[DFT (r2SCAN)] thallium neptunium vanadium oxide (TlNpVO6) (#5): sizes of spin moments (with spin-orbit coupling, Np) = 0.74 μB, net spin moment (with spin-orbit coupling) = 0.93 μB per formula unit